DFT results

SCAN+rVV10 predicts that the (001) surface plane of TiGa intermetallic in I4₁/amd (14.4 Å thick film) has a vacuum work function of 3.8 eV.
HSE12s+SOC predicts that a (100) film of ZrMo4 (about 7 Å thick ({210} on the underlying cubic axes), with W for the outermost Mo) has a vacuum work function of 4.5 eV.
HSE12s predicts that the (110) surface plane of Mg₃La₄Sc intermetallic in P4/mmm (13.7 Å thick film) (remark: doubtful: the cells may differ in a second way, such as a distortion that only some of them made, so their differences needn't come from the stated change) has a vacuum work function of 3.0 eV.
r²SCAN predicts that a sheet of WReS3Se in Cm (1 layer) (remark: doubtful) has a vacuum work function of 4.1 eV.
r²SCAN predicts that the (001) surface plane of molybdenum iridium nickel germanide (Mo₂IrNiGe₂) in P4̄m2 (18.9 Å thick film) has a vacuum work function of 4.1 eV.
r²SCAN gives the (010) surface of In4GaTe5 in Immm (6.1 Å film) a vacuum work function of 4.4 eV.
optPBE-vdW predicts that the (101̄0) surface plane of YNiSn intermetallic in P6̄2m (6.2 Å thick film) has a vacuum work function of 3.5 eV.
GGA-PBEsol predicts that the (10-10) surface of TiNiGa in P-62m (17.4 Å film) has a vacuum work function of 4.3 eV.
GGA-PBEsol predicts that the (110) surface plane of iron germanide (Fe₄Ge) in I4/m (8.7 Å thick film) has a vacuum work function of 4.4 eV.
r²SCAN gives the (100) surface plane of MgZrRh intermetallic in P4/nmm (9.7 Å thick film) a vacuum work function of 3.8 eV.
LDA predicts that the (110) surface plane of CaLaNiCu intermetallic in Amm2 (4.3 Å thick film) has a vacuum work function of 2.8 eV.
LDA gives a (110)-oriented rock salt SnAs surface (16.2 Å thick film) a vacuum work function of 4.7 eV.
GGA-PBEsol gives the (11-20) surface of NiAs-type TiSe in P63/mmc (8.4 Å film) a vacuum work function of 3.8 eV.
r²SCAN gives the (100) surface plane of NbCuAl intermetallic in I4mm (5.7 Å thick film) a vacuum work function of 3.9 eV.
GGA-PBEsol gives the (112̄0) surface plane of Ti₂Mo₃ intermetallic in R3̄m (8.8 Å thick film) a vacuum work function of 4.6 eV.
GGA-PBEsol predicts that the (101̄0) surface plane of LaRhSn intermetallic in P6̄2m (12.8 Å thick film) has a vacuum work function of 2.8 eV.
HISS predicts that the (010) surface plane of V₅Pd intermetallic in C2/m (9.1 Å thick film) has a vacuum work function of 3.6 eV.
HSE12s gives the (112̄0) surface plane of lanthanum zinc silicide (LaZnSi) in P6₃/mmc (6.3 Å thick film) a vacuum work function of 3.7 eV.
MVS predicts that the (110) surface plane of TiHg intermetallic in P4/mmm (12.7 Å thick film) has a vacuum work function of 4.0 eV.
HSE predicts that the (112̄0) surface plane of CoAu₂CuSn₄ intermetallic in P3m1 (6.2 Å thick film) has a vacuum work function of 4.4 eV.
rev-vdW-DF2 gives a freestanding sheet of Zr₂SSe₂Te in Cm (2L) (remark: doubtful) a vacuum work function of 5.2 eV.
r²SCAN predicts that the (001) surface plane of hafnium cobalt silicide (Hf₂Co₃Si₄) in P2₁/c (4.8 Å thick film) has a vacuum work function of 4.6 eV.
TASK gives the Bi_Te defect in a sheet of Si₂Te (1 out of 8) (remark: doubtful: the k-mesh, or the interpolation on it, may be too coarse) a vacuum work function of 3.9 eV.
r²SCAN gives a (110)-oriented half-Heusler LuPtSb surface in F4̄3m (13.7 Å thick film) a vacuum work function of 3.7 eV.
HSE predicts that the (110) surface plane of Ca₂YZn₃ intermetallic in P4/mmm (10.1 Å thick film) has a vacuum work function of 3.3 eV.
HSE12 gives a (0001)-oriented slab of Pt₂Cu intermetallic (~13 Å thick) a vacuum work function of 5.8 eV.
HISS gives the (110) surface plane of RuPt₈ intermetallic in I4/mmm (5.9 Å thick film) a vacuum work function of 5.9 eV.
HSE predicts that the (001) surface of Zr4Al in I4/m (8.5 Å film) has a vacuum work function of 3.7 eV.
HSE predicts that the (110) surface of TaNbGe4 in C2/m (9.4 Å film) has a vacuum work function of 4.8 eV.
r²SCAN gives a (101̄1)-oriented Y₄SeS₂ surface in R3̄m (6.6 Å thick film) a vacuum work function of 3.4 eV.
GAM gives the (010) surface plane of Mg₄CuIn intermetallic in C2/c (12.4 Å thick film) a vacuum work function of 3.6 eV.
HSE gives Br substituting for Se (site 1 of 7) in a sheet of In2Ga6Se7S (1 in 14) (remark: doubtful: this method may have relaxed the cell to another structure than the given one) a vacuum work function of 4.3 eV.